{"formula": "γ-Si3N4", "sg": "Fd-3m", "xc": "PBE+D2", "remark": "doubtful: it includes the strain energy of another functional's geometry", "structural energy difference relative to the P31c form [meV per atom]": 95.48}